Computed values

Compound & Symmetry & Case & Functional & Result \\
\hline
low quartz (silica) & - & carbon-potassium pair ($\mathrm{C_{O}}$–$\mathrm{K_{i}}$), C1 geometry, q = -1 & RPBE at r2SCAN's lattice & mean distance from C to 3 Si neighbours (for the defect's C) 1.761 Å \\
β-Si3N4 & P63/m & C on N's site, charge 0, C3h symmetry & r2SCAN & mean distance from C to 3 Si neighbours (for the defect's C) 1.809 Å; net spin moment 1 μB \\
diamond cubic silicon & - & carbon-carbon pair ($\mathrm{C_{i}}$–$\mathrm{C_{i}}$), C_2h-symmetric defect with net charge -1 & RPBE at r2SCAN's lattice & mean distance from C to 3 Si neighbours (for the defect's C with the shorter distance to its nearest Si, 64-site cell, one k-point) 1.806 Å; mean distance from C to 3 Si neighbours (for the defect's C with the longer distance to its nearest Si, 64-site cell, one k-point) 1.806 Å \\